Formula, Space group, Method, Remark, Formation energy per atom [eV atom⁻¹]
AuCu2Zn, #119, WC, -, -0.1
In2Ga2BN5, #119, DFT-HSE06, -, -0.1
Mg2Hg3SeTe4, #160, vdW-DF-cx, doubtful: it includes the strain energy of another functional's geometry, -0.4
RuRh2In, #225, MS-PBEl, doubtful: it includes the strain energy of another functional's geometry, 0.1
Ti3Ta2NbV3Ru3, #35, DFT-PBEsol, -, -0.3
Mg3AlB8, #191, OFR2, -, -0.2
Al2Sn4O11, #2, SevenNet-l3i5+D3(BJ) (machine-learned potential), -, -2.0
Al2C3, #12, DFT-r2SCAN, -, 0.5
Co2CuAl3, C2/m, DFT-PBEsol, -, -0.5
AuCd-type MoPt, -, revTPSS, doubtful: it includes the strain energy of another functional's geometry, -0.3
Pt5RuGe2Si, Amm2, DFT (LDA), -, -0.4
InGa3P2As2, #160, r²SCAN+SOC, -, -0.4
Al2NP, #156, DFT-PBEsol, -, -0.7
Nb2CSi, #44, r²SCAN+rVV10+SOC, -, -0.3
NaTaF6, Fm-3m, DFT-HSE06, -, -3.4
Nb2Fe3Sn2, #160, MACE-MPA-0 (machine-learned potential), -, -0.1